Computed values

HSE06 on r²SCAN geometries gives the O atom (of those within 4 Å) whose 1s level changes most at interstitial H (charge -1) in amorphous In-Ga-Zn-O (In:Ga:Zn = 1:3:6) (remark: such values missed their lab check; a learned potential made the glass; some sites include a lasting rearrangement of the glass; most sites probably have a lower form) an average absolute ¹⁷O quadrupole coupling constant C_Q for the 3 sites where O is bonded to 1 Ga and 3 Zn of 2.77 MHz.

optB88-vdW//rev-vdW-DF2 gives the reaction CO* → C* + O* on Si-terminated IrSi(011) (axes b < a < c) (remark: not checked against measurements) a reaction energy relative to isolated adsorbed species, without coadsorbate interactions of 1.86 eV.

r²SCAN+rVV10//rev-vdW-DF2 gives the reaction AlCl* → Al* + Cl* on Al/Ni-terminated NiAl(110) precovered with 10.7 O per nm² (periodic surface cell of 0.94 square nanometres) (remark: this method puts whole depositions too far uphill; the surface itself rearranges) a reaction energy relative to isolated adsorbed species, without coadsorbate interactions of 1.26 eV.

r²SCAN-D4//ωB97X-D3(BJ) gives the gas-phase dissociative electron attachment e⁻ + C7F8 → C7F7⁻ (SMILES F[C](F)c1c(F)c(F)c(F)c(F)c1F) + F (parent molecule: octafluorotoluene) (remark: not checked against measurements) an E$_{th}$ (thermochemical, 0 K) of 3.29 eV.